Simulation summary

PBE+D3(BJ) run on hexagonal SbVSe4 [#194] finished: N(E) within ~0.4 eV of E_F = 0.639 states/eV per atom, spin polarization near E_F = 41.79 %, largest local spin magnetic moment μ_spin = 1.146 μ_B